Simulation summary

- amorphous Al2O3 with 7.2 OH per nm², tricarbonyl(cycloheptatriene)molybdenum adsorbed on a full inhibitor layer of acetylacetone (enol) (bound by Hacac + OH* → C5H7O2* + H2O; 3.6 per nm²), 1.11 nm² cell: HSE06-D3(BJ)//r²SCAN+rVV10 (remark: not checked against measurements; one patch of a glass that a learned potential made; the slab has a lower form) molecular adsorption energy (negative if bound) -0.71 eV
- Re2Al [No. 139], vacancy-mediated Re self-diffusion jump, jump vector (-1, 0, 0) in fractional coordinates, jump length 2.98 Å: r2SCAN meta-GGA (remark: not checked against measurements) energy barrier 5.35 eV